O3 Rb1 U1 in Pm-3m, substitutional potassium on the rubidium site, 1 in 8 | HSE06 | computed energy gap between occupied and unoccupied states: 3.402 eV | M_tot per cell: 8 μB | maximum site-projected spin moment: 0.877 μB
Al1 As6 In5 in Pm, monoclinic, As_In⁰ defect (site 3 of 5), supercell size: 24 atoms | r²SCAN | average outward displacement of the defect's nearest neighbors: -0.017 Å | greatest distance moved by any host atom: 0.135 Å